Calculated properties

r2SCAN-D4//ωB97X-D3(BJ) run on reactant complex of the gas-phase abstraction Ru(CH2CHCHCH2)(PhEt) + Br → Ru(cyclo[C(CH2CH2)CHCHCHCHCH])(CH2CHCHCH2) + HBr, doublet; PhEt: ethylbenzene (remark: not checked against measurements) finished: enthalpy change from the free reactants at 298 K = -134.8 kJ/mol
r2SCAN-D4//ωB97X-D3(BJ) run on intermediate formed when MoO2F2 undergoes gas-phase ligand exchange with TiCl4 to yield MoO2ClF and TiCl3F, S = 0, new bonds formed and old bonds not yet broken (remark: not checked against measurements) finished: enthalpy change from the free reactants at 298 K = -17.2 kJ/mol
PBE0-D3(BJ)//ωB97X-D3(BJ) run on the reactant complex of the gas-phase abstraction Ru(C2H5)Cp(CO)2 + O → Ru(C2H4)Cp(CO)2 + OH, triplet (remark: not checked against measurements) finished: enthalpy change from the free reactants at 298 K = -34.2 kJ/mol
r2SCAN-D4//ωB97X-D3(BJ) run on product-side complex on the gas-phase ligand-exchange pathway from SiH2Br2 + AlH3 to SiH3Br + AlH2Br, S = 0 (remark: not checked against measurements) finished: enthalpy change from the free reactants at 298 K = -113.2 kJ/mol
ωB97M-V//ωB97X-D3(BJ) run on reactant complex of the gas-phase abstraction Ru(cymene)(tmm) + CH3 → Ru(cyclo[C(CH(CH2)(CH3))CHCHC(CH3)CHCH])(tmm) + CH4, doublet; cymene: p-cymene, tmm: trimethylenemethane (remark: not checked against measurements) finished: enthalpy change from the free reactants at 298 K = -4.9 kJ/mol
PBE0-D3(BJ)//ωB97X-D3(BJ) run on reactant adduct in the vapor-phase ligand-exchange step MoO(CH3)Cl3 + Al(CH3)3 → MoO(CH3)2Cl2 + Al(CH3)2Cl, S = 0 (remark: not checked against measurements) finished: enthalpy change from the free reactants at 298 K = -35.2 kJ/mol
r2SCAN-D4//ωB97X-D3(BJ) run on reactant complex (RC) of Ti(N(CH3)2)4 + H2O2 → Ti(N(CH3)2)3(OOH) + HN(CH3)2, a gas-phase protolysis, S = 0 (remark: not checked against measurements) finished: enthalpy change from the free reactants at 298 K = -38.0 kJ/mol
ωB97M-V//ωB97X-D3(BJ) run on reactant complex of the gas-phase abstraction Rh(EtCp)(CO)2 + Cl → Rh(cyclo[C(CH2CH2)CHCHCHCH])(CO)2 + HCl, in the doublet electronic state (remark: not checked against measurements) finished: enthalpy change from the free reactants at 298 K = -156.5 kJ/mol
ωB97M-V//ωB97X-D3(BJ) run on the product complex of the gas-phase ligand exchange Cu(acac)2 + Al(C2H5)3 → Cu(C2H5)(acac) + Al(C2H5)2(acac), doublet; acac: acetylacetonate (remark: not checked against measurements) finished: enthalpy change from the free reactants at 298 K = -155.0 kJ/mol
PW6B95-D3(BJ)//ωB97X-D3(BJ) run on reactant complex of the gas-phase oxidative addition Rh(Me-amd)(CO) + CH3CH2I → Rh(Me-amd)(C2H5)I(CO), singlet; Me-amd: N,N'-dimethylacetamidinate (remark: not checked against measurements) finished: enthalpy change from the free reactants at 298 K = -108.0 kJ/mol
ωB97M-V//ωB97X-D3(BJ) run on gas-phase pre-insertion complex of WBr5 and GeH2 leading to W(GeH2Br)Br4, in the doublet electronic state (remark: not checked against measurements; strong spin-orbit coupling is left out) finished: enthalpy change from the free reactants at 298 K = -124.4 kJ/mol
PBE0-D3(BJ)//ωB97X-D3(BJ) run on reactant adduct in the vapor-phase ligand-exchange step VOCl3 + AlH(CH3)2 → VH(O)Cl2 + Al(CH3)2Cl, S = 0 (remark: not checked against measurements) finished: enthalpy change from the free reactants at 298 K = -84.8 kJ/mol
PW6B95-D3(BJ)//ωB97X-D3(BJ) run on reactant complex of the gas-phase oxidative addition Ir(EtCp)(CO) + CH3CH2I → Ir(C2H5)(EtCp)I(CO), spin multiplicity 3 (remark: not checked against measurements; strong spin-orbit coupling is left out) finished: enthalpy change from the free reactants at 298 K = -20.5 kJ/mol
PW6B95-D3(BJ)//ωB97X-D3(BJ) run on the reactant complex of the gas-phase abstraction Cu(iPr-amd) + O → Cu(CH3CH(CH2)NC(CH3)NCH(CH3)CH3) + OH, triplet; iPr-amd: N,N'-diisopropylacetamidinate (remark: not checked against measurements) finished: enthalpy change from the free reactants at 298 K = -256.9 kJ/mol
PW6B95-D3(BJ)//ωB97X-D3(BJ) (ωB97X-V for some structures) run on product-complex minimum on the gas-phase potential energy surface for the protolysis WH2Cl4 + H2 → WH3Cl3 + HCl, S = 0 (remark: not checked against measurements) finished: enthalpy change from the free reactants at 298 K = 29.4 kJ/mol
ωB97M-V//ωB97X-D3(BJ) run on reactant complex of the gas-phase abstraction Ru(cymene)(chd) + CH3 → Ru(cyclo[C(CH(CH3)2)CHCHC(CH2)CHCH])(chd) + CH4, doublet; chd: 1,3-cyclohexadiene, cymene: p-cymene (remark: not checked against measurements) finished: enthalpy change from the free reactants at 298 K = -4.9 kJ/mol
PBE0-D3(BJ)//ωB97X-D3(BJ) run on reactant adduct in the vapor-phase ligand-exchange step NbH2Cl3 + SiH4 → NbH3Cl2 + SiH3Cl, S = 0 (remark: not checked against measurements) finished: enthalpy change from the free reactants at 298 K = -13.6 kJ/mol
PW6B95-D3(BJ)//ωB97X-D3(BJ) run on product complex of the gas-phase ligand exchange AlF3 + Al(N(CH3)2)3 → Al(N(CH3)2)F2 + Al(N(CH3)2)2F, S = 0 (remark: not checked against measurements) finished: enthalpy change from the free reactants at 298 K = -296.6 kJ/mol
ωB97M-V//ωB97X-D3(BJ) run on intermediate of the gas-phase reaction Ru(cyclo[CHCHCHCHN])(EtCp) + Si(CH3)(OSiH3)3 → Ru(cyclo[CHCHCHCHN])(CH3) + Si(OSiH3)3(cyclo[C(CH2CH3)CHCHCHCH]), singlet, whose only reacting bonds are the old Ru-C and the new Ru-C; second reactant: a molecular model of a methyl; surface modeled: a low-k organosilicate (remark: not checked against measurements) finished: enthalpy change from the free reactants at 298 K = 183.6 kJ/mol
PBE0-D3(BJ)//ωB97X-D3(BJ) run on the product complex of the gas-phase ligand exchange InF3 + SiCl(CH3)3 → InClF2 + SiF(CH3)3, singlet (remark: not checked against measurements) finished: enthalpy change from the free reactants at 298 K = -171.0 kJ/mol
PBE0-D3(BJ)//ωB97X-D3(BJ) (ωB97X-V for some structures) run on pre-reaction complex of the gas-phase protolysis ReCl5 + HN(CH3)2 → Re(N(CH3)2)Cl4 + HCl, spin multiplicity 3 (remark: not checked against measurements; strong spin-orbit coupling is left out) finished: enthalpy change from the free reactants at 298 K = -124.2 kJ/mol
PW6B95-D3(BJ)//ωB97X-D3(BJ) run on gas-phase Zr(N(CH3)2)4···H reactant complex of the abstraction giving Zr(CH3NCH2)(N(CH3)2)3 + H2, in the doublet electronic state (remark: not checked against measurements) finished: enthalpy change from the free reactants at 298 K = -45.7 kJ/mol
PBE0-D3(BJ)//ωB97X-D3(BJ) run on reactant adduct in the vapor-phase ligand-exchange step ScH2Cl + AlH3 → ScH3 + AlH2Cl, S = 0 (remark: not checked against measurements) finished: enthalpy change from the free reactants at 298 K = -192.7 kJ/mol
PW6B95-D3(BJ)//ωB97X-D3(BJ) run on prereaction complex for gas-phase formation of GeCl3N(CH3)2 and HCl from GeCl4 and HN(CH3)2 by protonolysis, S = 0 (remark: not checked against measurements) finished: enthalpy change from the free reactants at 298 K = -32.3 kJ/mol